Computed values

Ru2SeS3 (space group #4)
functional: Boltzmann equation in r2SCAN+rVV10
Wigner coherence term as a fraction of the total lattice thermal conductivity at 300 K (r2SCAN, Boltzmann transport): 0.64 %
r2SCAN Boltzmann-transport lattice thermal conductivity anisotropy (highest/lowest direction) at 300 K: 1.12
r2SCAN BTE phonon thermal conductivity κph in the direction of poorest heat conduction at 300 K: 21.04 W/(m·K)
average relative linewidth ⟨Γ/ω⟩ at 300 K from the r2SCAN phonon Boltzmann equation: 0.34 %
BTE-calculated mean phonon thermal conductivity κph at 300 K using the r²SCAN functional: 22.48 W/(m·K)

BiScS3 (space group R3c)
functional: a fit to the RPA's screening (on r2SCAN's bands)
inverse screening length: 1.24 Å⁻¹

Ir3Ni2Tb (space group #191)
functional: r²SCAN
V/N: 16 Å³/atom

NaGe3SbTe5 (space group #160)
functional: r2SCAN+rVV10
a-axis lattice thermal conductivity at 300 K (r2SCAN, phonon BTE): 1.27 W/(m·K)
r2SCAN lattice thermal conductivity κL in the b direction at 300 K from the phonon Boltzmann equation: 1.27 W/(m·K)
c-axis lattice thermal conductivity at 300 K from the Boltzmann transport equation with r2SCAN: 0.63 W/(m·K)
mean free path above which phonons carry half of the heat at 300 K (Boltzmann transport, r²SCAN): 5.9 nm
isotopically pure average lattice thermal conductivity at 300 K (r2SCAN, BTE): 1.06 W/(m·K)
proportion of heat-carrying phonon scattering due to four-phonon interactions in an r2SCAN BTE calculation at 300 K: 13.7 %

TaLi5O5 (space group #12)
functional: BSE on r2SCAN
X-ray linear dichroism (XLD) at the oxygen K edge: 2.89 Mb
energy of the first O K-edge peak below the conduction band minimum (BSE): 1.9 eV

CrTiN2 (space group R-3m)
functional: r²SCAN
E_f: -1.4 eV per atom

CdCa3Te4 (space group #215)
functional: r2SCAN+rVV10
remark: without LO-TO splitting
highest phonon wavenumber at q = 0 (without LO–TO splitting): 201 cm⁻¹

PtIr2Sc4 (space group #227)
functional: r2SCAN, intrinsic part, bands filled at 300 K
σSH (r2SCAN): 244 ħ/e S/cm
σSH (r2SCAN, spin ∥ spin current): 0 ħ/e S/cm

Gd3CuO6 (space group P-1), temperature: 300
functional: Boltzmann equation in r2SCAN+U
mean relative phonon linewidth at 300 K (BTE, r2SCAN+U): 2.55 %
off-diagonal share of the phonon thermal conductivity at 300 K in an r2SCAN+U BTE calculation: 12.73 %

Ag4SrGe2 (space group #65)
functional: r2SCAN, with independent particles
film extinction coefficient at 193 nm: 1.58
optical constant n of the film at a wavelength of 193 nm: 1.05

zinc-blende AlAs
functional: HSEsol, of the electrons alone, at long wavelengths
birefringence δ: 0.000
optical refractive index: 2.863
measured: refractive index = 3.18 (near band-gap wavelength)

Ti3Al2 (space group R-3m), (11-20) surface
functional: r²SCAN
work function φ: 4.1 eV

Ga2Si2O7 (space group #14)
functional: HSE
calculated minimum vertical gap between the valence and conduction bands: 5.89 eV
calculated fundamental gap including spin–orbit effects: 5.85 eV

CrTiO4 (space group I41/amd)
functional: r2SCAN+U
E_f: -2.4 eV per atom

La2SrO4 (space group #64)
functional: HSE
V/N: 19 Å³/atom

FeSi-type RuSi (space group #198)
functional: Boltzmann equation in r2SCAN
r2SCAN Boltzmann-transport lattice thermal conductivity anisotropy (highest/lowest direction) at 300 K: 1.00
r2SCAN BTE phonon thermal conductivity κph in the direction of poorest heat conduction at 300 K: 16.02 W/(m·K)
mode-averaged phonon linewidth normalized by frequency at 300 K with the r2SCAN meta-GGA: 0.7 %
BTE-calculated mean phonon thermal conductivity κph at 300 K using the r²SCAN functional: 16.02 W/(m·K)

ZnCo2O4 (space group Fd-3m)
functional: r2SCAN+U
V/N: 9 Å³/atom

Dy2TeS2 (space group #71)
functional: HSE06, of the electrons alone, at long wavelengths
birefringence δ: 0.303
optical refractive index: 2.424

ZnSc2N (space group #194)
functional: r²SCAN
V/N: 16 Å³/atom

Cu2MgSnTe4 (space group I-4), (110) surface
functional: r2SCAN+rVV10
remark: may be polar
surface formation energy: 0.5 J/m²

PbSe3 (space group #11)
functional: HSE
calculated Eg: 0.5 eV

NiZr2As(0 1 2) (space group #11), spin-unpolarized
functional: r2SCAN+rVV10
surface formation energy: 1.8 J/m²

TaLiO2 (space group #194)
functional: r2SCANh
E_f: -2.6 eV per atom

Zr5Os (space group C2/m)
functional: r²SCAN
total magnetic moment per atom: 0.0 Bohr magnetons per atom

Zn8Y2Ba2O13 (space group #1)
functional: r²SCAN
total magnetic moment per atom: 0.0 Bohr magnetons per atom

Nd(HCO2)(SO4)·H2O (space group #76)
functional: r2SCAN+rVV10
volumetric mass density: 3.68 g/cm^3
signed distance to the hull of all other phases (positive above): 34 meV per atom

AlGa3Sb4 (space group #215)
functional: G0W0 with spin-orbit coupling
calculated Eg: 0.9 eV

NiCaSi2O6 (space group #15)
functional: Meep, on r2SCAN+U with the gap of HSE06
WGP extinction ratio at 365 nm: 0.0 dB
pass-axis transmittance of the wire grid at 365 nm: 96 %

GdBO3 (space group C2/c), (010) surface
functional: r²SCAN
ionisation energy: 6.2 eV

BeCd3Te4 (space group #215)
functional: HSE
calculated minimum vertical gap between the valence and conduction bands: 2.03 eV
volumetric mass density: 5.61 g/cm^3
signed distance to the hull of all other phases (positive above): 37 meV per atom

ZnCu2GeTeS3 (space group #8)
functional: r2SCAN+rVV10
a-axis lattice thermal conductivity at 300 K (r2SCAN, phonon BTE): 7.91 W/(m·K)
r2SCAN lattice thermal conductivity κL in the b direction at 300 K from the phonon Boltzmann equation: 6.10 W/(m·K)
c-axis lattice thermal conductivity at 300 K from the Boltzmann transport equation with r2SCAN: 6.90 W/(m·K)
mean free path above which phonons carry half of the heat at 300 K (Boltzmann transport, r²SCAN): 142.9 nm
isotopically pure average lattice thermal conductivity at 300 K (r2SCAN, BTE): 6.97 W/(m·K)
proportion of heat-carrying phonon scattering due to four-phonon interactions in an r2SCAN BTE calculation at 300 K: 13.8 %

LaIn3N4 (space group Cm)
functional: r²SCAN
bulk modulus: 118 GPa